Calculations on LiZrPtIn [F-43m] (+2% biaxial strain in the (001) plane) with WC yield a computed smallest valence-to-conduction band gap at the same k-point of 1.458 eV. Calculations on SnMgPbSe$_3$ [No. 44] with DFT-HSE06 (remark: doubtful) yield a reciprocal of the direction-averaged inverse hole effective mass of 0.293 m_e. With DFT-HSE06, we obtain for Al$_3$CuAuNiZr$_3$ [No. 174] a D(E) averaged from about 0.2 eV below to about 0.2 eV above E$_F$ of 0.326 states/eV per atom. Calculations on MoNb$_2$TiN$_4$ [No. 156] with DFT-r2SCAN (remark: without LO-TO splitting) yield a highest optical phonon frequency at Γ of 600 1/cm.